Calculated properties

Task: estimate the LDA result for tin monophosphide [P6$_3$/mmc, #194] (starting model isostructural with NiAs) (remark: doubtful: it includes the strain energy of another functional's geometry).
Answer: energy relative to the I4mm structure 80.58 meV/atom